[LDA] Co5O8 [F-43m], copper on the cobalt site (Cu(Co)) (4-fold site), 1 in 10 (remark: doubtful): mean density of states in a window of roughly ±0.4 eV centred on EF = 0.767 states/eV per atom, near-EF spin polarization = -45.47 %